Calculated properties

Task: estimate the rev-vdW-DF2 result for BiPTeZn (No. 166).
Answer: volume 26.1 Å³/atom

Task: estimate the DFT (LDA) result for CdIr2Sc (No. 225).
Answer: bulk modulus 210 GPa

Task: estimate the DFT-HSE06 result for Au7Cr3 (No. 12) (remark: not the ground state).
Answer: net moment 1.35 μB/atom

Q: What does DFT-PBEsol give for CoHf2In (No. 123) (spin-restricted)?
A: The density of states within about 0.4 eV of the Fermi level is 1.071 states/eV per atom and the energy relative to the ferromagnetic start is 20.88 meV per Co atom.

Task: estimate the r²SCAN+D3(BJ)-ATM+SOC result for C4H5I3O3 (P-1) (at 6 GPa) (remark: doubtful).
Answer: hole mass (harmonic mean over directions) 1.255 m_e

Q: What does r²SCAN0 give for AlO3Si (No. 162) (biaxially strained by +0.5% in the (0001) plane)?
A: The theoretical band gap is 7.92 eV.

Task: estimate the DD-RSH-CAM result for MgO3Si post-perovskite (+2.4% uniaxial deformation along [100]).
Answer: theoretical band gap 8.61 eV
In the lab, unstrained MgO3Si (enstatite, Pbca) shows a band gap of 8.8 eV (300 K, normal-incidence specular reflectance).

Q: What does DFT-PBEsol give for Co2MnNi9 (No. 123)?
A: The bulk modulus is 221 GPa.